Computed values

crystal & space group & system & functional & remark & result \\
\hline
O atom at the [1-210]-axis symmetric tilt grain boundary on the (10-12) plane of hcp Ti & - & 1 solute atom per 0.81 nm² & r²SCAN & only its sign was checked against measurements; the host has moments that may be an artifact & Δ(2γ_int) per solute atom in the Rice-Wang model, solute in the as-cleaved position (negative = embrittling) 0.47 eV; change in work of separation per area, solute retained at the site exposed by cleavage 0.09 J m⁻² \\
oxygen vacancy (V_O) in the vicinity of the Si$_{4}$O$_{5}$N$_{2}$/Si(001) interface & - & site in the amorphous Si$_{4}$O$_{5}$N$_{2}$ film, 2.7 Å off interface 2, CN = 2 (Si) & HSE & one site in one model; a lower state of another sort isn't counted; this method missed its lab check & effective Hubbard correlation energy U of the defect at charge +1 -0.24 eV \\
gas-phase dissociation AlH3(NCMe) → AlH3 + MeCN & - & NCMe: acetonitrile & r2SCAN-D4//ωB97X-D3(BJ) & not checked against measurements & bond dissociation energy at 0 K 0.96 eV \\
amorphous InGaZnO$_{4}$ & - & Zn atom (bonded to 5 O; 3.85 Å from the defect) at an O vacancy (charge 0; the missing O was bonded to 3 In and 1 Ga; nearest metals Ga at 1.4 Å, In at 1.9 Å, In at 2.2 Å, In at 2.6 Å and Ga at 3.4 Å) & r²SCAN & not checked against measurements; a learned potential made the glass; with the core hole its sign may differ & Zn 1s binding energy shift without final-state effects, relative to the Zn average in the defect-free film 0.23 eV; initial-state ΔBE(Zn 1s) vs. the same atom without the defect -0.02 eV \\
(CH$_{3}$)$_{3}$CNH$_{2}$ on EtCp-precovered Ru(0001) (1.9 EtCp/nm²) & - & in-plane cell area 1.59 nm² & optB88-vdW//rev-vdW-DF2 & the same calculation in rev-vdW-DF2 missed its lab check on clean surfaces; the clean surface's cell may differ in width & change in adsorbate binding energy from the clean surface (positive = weakened, negative = strengthened) 0.22 eV \\
gaseous GeCl(NH2)3 & - & name: triaminochlorogermane & ωB97M-V//ωB97X-D3(BJ) & - & contribution of germanium 4p atomic orbitals to the molecular orbital holding the excess electron in the relaxed anion 28 %; contribution of germanium 4s atomic orbitals to the molecular orbital holding the excess electron in the relaxed anion 23 %; contribution of nitrogen 2p atomic orbitals to the molecular orbital holding the excess electron in the relaxed anion 21 %; contribution of chlorine 3p atomic orbitals to the molecular orbital holding the excess electron in the relaxed anion 17 %; contribution of hydrogen 1s atomic orbitals to the molecular orbital holding the excess electron in the relaxed anion 4 %; proportion of the additional electron's orbital in the relaxed negative ion not described by the free atoms' occupied shells 5 % \\
CH$_{3}$N(CH$_{3}$)CH$_{2}$CH(CH$_{2}$)O adsorbate on the aluminum-terminated (001) face of θ-CuAl$_{2}$ & - & - & RPBE//rev-vdW-DF2 & the same calculation in rev-vdW-DF2 missed its lab check; the surface itself rearranges & E$_{f}$ (vs. CH$_{4}$(g), H$_{2}$O(g), NH$_{3}$(g), H$_{2}$(g)) 4.86 eV \\
wurtzite AlN with Sc on 8.33% of the cation sites & - & (0001) film at +2% biaxial strain, one quasi-random Al44Sc4N48 cell & r²SCAN & not checked against measurements & unit-cell edge length a 3.208 Å; cell length c 4.922 Å \\
single F-for-O substitution in an amorphous oxide with cation composition In:Ga:Zn = 1:1:4 & - & mean across sites, E$_{F}$ at CBM, reservoirs ½F$_{2}$ and ½O$_{2}$ & HSE & a learned potential made the glass; not checked against measurements & formation energy in charge state +1 -0.78 eV \\
elementary step CH$_{3}$C(O)CHCHCHCH* + O* → CH$_{3}$C(O)CHCHCHC* + OH* on Rh(211) & - & - & optB88-vdW//rev-vdW-DF2 & the same calculation in rev-vdW-DF2 missed its lab check & activation barrier from reactants adsorbed at infinite separation 0.66 eV \\
O vacancy with two H inside, in amorphous InGaO (cation ratio In:Ga = 1:5) & - & E$_{F}$ at the CBM, chemical potentials referenced to ½O$_{2}$ and ½H$_{2}$ & HSE & a learned potential made the glass; not checked against measurements & σ(E$_{f}$) over sites, q = +2 0.54 eV; σ(E$_{f}$) over sites, q = 0 0.21 eV \\
gaseous PMe & - & name: methylphosphorus & r2SCAN-D4//ωB97X-D3(BJ) & not checked against measurements & ionization energy without geometry relaxation 9.17 eV; adiabatic ionisation potential (AIP) 8.96 eV; vertical electron affinity (VEA) 0.47 eV; electron affinity E(optimized neutral) − E(optimized anion) 0.55 eV; vertical detachment energy of the anion 0.55 eV \\
GaN & #186 & Mn substituting for Ga at an a-type threading edge dislocation (TED), Burgers vector 1/3⟨11-20⟩, line along [0001], glide plane (1-100), core structure: 5/7 ring, one defect per 10.4 Å of line & r²SCAN & this method missed its lab check in Si & defect–dislocation binding energy at E$_{F}$ = E$_{V}$ + 1.14 eV, positive for attraction 1.32 eV; defect–dislocation binding energy at E$_{F}$ = E$_{V}$ + 1.99 eV, positive for attraction 0.89 eV \\
adsorption structure of SiCl$_{4}$ on bare, non-hydroxylated β-Si$_{3}$N$_{4}$(0001) & - & molecularly adsorbed at 0.67 per nm² & r2SCAN+rVV10 & the surface is metastable, as it has a lower form; at best metastable, as a reacted form is lower in r2SCAN+rVV10 & closest bonding distance of adsorbate Cl to surface Si 2.19 Å; closest bonding distance of adsorbate Si to surface N 1.72 Å; largest Si-Cl bond length change upon adsorption 0.259 Å \\
HCl attack on a Ga(OH)$_{2}$(H$_{2}$O)-PH$_{2}$ cluster representing GaP with Ga–P bond rupture in aqueous medium & - & pathway with the new ligand coordinating to the metal first, 3 additional explicit waters, preformed etchant complex at 1 mol/L & LC-ωPBE-D3(BJ)/SMD//B3LYP-D4 & this method missed its lab check; includes the metal's uptake of water; the metal may hold too few waters & complexation free energy at 25 °C (reactant complex minus separated reactants) -25.5 kJ/mol; free energy of intermediate 1 (bond not yet cleaved, new ligand other than water bound to the metal) at 25 °C with respect to the separated reactants -56.4 kJ/mol; ΔG(TS2, 3 H transfers) vs. separated reactants at 25 °C 4.8 kJ/mol; G$_{rel}$ of intermediate 2 after coordination of a new non-water ligand to the metal and before bond cleavage (25 °C, reference: separated reactants) -38.5 kJ/mol; Gibbs energy ΔG of the post-reactive complex relative to the reactants at infinite separation (25 °C) -43.9 kJ/mol \\
elementary step N$_{2}$H$_{4}$* + Cl* → NH$_{2}$NH* + HCl* on Mo(110) & - & - & rev-vdW-DF2 & this method missed its lab check; only an estimate, as no saddle converged & activation barrier from reactants adsorbed at infinite separation 2.08 eV \\
oxygen vacancy in TiN(001)/amorphous ZrO$_{2}$/TiN(001) capacitor stack with 5.2 nm⁻² of additional oxygen & - & distance to the outermost electrode plane 3.9 Å, interface 2, in am-ZrO$_{2}$, coordination 3 Zr, sheet density 8.6×10¹³ cm⁻² & HSE & one site in one model; the defect moves or rebonds away from this site; includes another atom's leaving its site; includes a wider rearrangement of the stack; not checked against measurements & defect formation energy for electrons exchanged with the electrode Fermi level, with respect to O$_{2}$ molecules 3.23 eV; scavenging energy of this site's O into the electrode onto an inner N site, the displaced N moving towards or into the interface (negative if favorable) 3.06 eV; O scavenging energy, site to pre-existing electrode N vacancy (negative if favorable) -1.11 eV; energy cost of taking O from this site to the nearer interface (negative = energy gain) 2.00 eV \\
amorphous oxide of In and Zn in the atomic ratio 1:3 & - & O atom (bonded to 4 Zn at 1.90 to 2.06 Å), pristine structure from quench run 3 & HSE06 on r2SCAN geometries & such values missed their lab check; a learned potential made the glass & ¹⁷O C_Q -2.47 MHz \\
perovskite polymorph of SrTiO$_{3}$ & - & (110)-oriented film under 0% biaxial strain, space group R3c, pseudocubic setting with a ≤ b & PBEsol on r2SCAN+rVV10 geometries & this method missed its lab check; its symmetry isn't settled & electronic dielectric constant along a 6.25; high-frequency dielectric constant along b 6.24; high-frequency dielectric constant along c 6.27 \\
monoclinic ZrO$_{2}$ (P21/c) & - & polar-phase (001) in-plane lattice, ε$_{∥}$ = +1%, this phase in its lowest-energy epitaxial orientation & GGA-PBEsol & not checked against measurements & energy relative to the polar orthorhombic Pca2_1 film -51.8 meV per formula unit \\
an isolated pair of neutral Ar and Sr atoms & - & lowest electronic state found, head-on collision, by centre-of-mass energy & scalar-relativistic r2SCAN & not checked against measurements & minimum internuclear distance at a collision energy of 1 eV 2.466 Å; minimum internuclear distance at a collision energy of 3 eV 2.129 Å; minimum internuclear distance at a collision energy of 10 eV 1.778 Å; minimum internuclear distance at a collision energy of 30 eV 1.448 Å; minimum internuclear distance at a collision energy of 100 eV 1.090 Å; minimum internuclear distance at a collision energy of 300 eV 0.808 Å \\
isolated system of one neutral potassium atom and one neutral osmium atom & - & lowest potential curve found, separated-atom asymptote set to zero & scalar-relativistic ωB97M-V & not checked against measurements; lacks spin-orbit coupling, which matters here & interatomic potential at 1 Å 141.6 eV; interatomic potential at 1.1 Å 89.88 eV; interatomic potential at 1.2 Å 57.98 eV; interatomic potential at 1.3 Å 37.68 eV; interatomic potential at 1.4 Å 24.38 eV; interatomic potential at 1.5 Å 15.42 eV \\
aqueous [TeO(C2H3O2)(OH)4]⁻ & - & octahedral, singlet, ligand bound by 1 carboxyl O; ligand, in any protonation state: acetate & ωB97M-V/SMD//B3LYP-D4 with no outer waters & - & ε$_{HOMO}$ -10.438 eV; E$_{LUMO}$ (possibly a diffuse state) -0.134 eV; continuum solvation energy -292.8 kJ/mol; μ (center-of-mass origin) 4.95 D \\
shorted thin-film capacitor of wurtzite-structured AlN(0001) with Ti-terminated TiN(111) as top and bottom electrodes & - & film thickness 8 cation planes, misfit strain taken up by rock-salt TiN, sharp interfaces, no domain walls, P directed away from the interface at plane 1 & r2SCAN+rVV10 & not checked against measurements & out-of-plane component of the cation–anion relative polar displacement for cation layer 7 0.59 Å; out-of-plane component of the cation–anion relative polar displacement for cation layer 8 0.63 Å \\